Computed values

CH2NH* → CHNH* + H* on Ru(0001); harmonic transition-state theory on RPBE//rev-vdW-DF2; log10 of the forward rate constant in s⁻¹ (200 °C): 12.2; log10 of the forward rate constant in s⁻¹ (300 °C): 12.4; log10 of the forward rate constant in s⁻¹ (400 °C): 12.5; log10 of the backward rate constant in s⁻¹ (300 °C, per site at unit coverages): 7.8; log10 of the reaction probability per collision from the gas (300 °C): 0.0